{"compound": "Y2PtTe", "space_group": "R3m", "method": "PBEsol", "lowest ω_opt(Γ) (< 0 if imaginary) [cm^-1]": 88.93}
{"compound": "PtCrS2", "space_group": "R-3m, No. 166", "method": "PBEsol", "lowest ω_opt(Γ) (< 0 if imaginary) [cm^-1]": 100.2}